Calculated properties

Q: What does vdW-DF3-opt1 give for Mg3Pb3Se5Te (#156)?
A: The directionally averaged hole effective mass (harmonic mean) is 0.869 m0.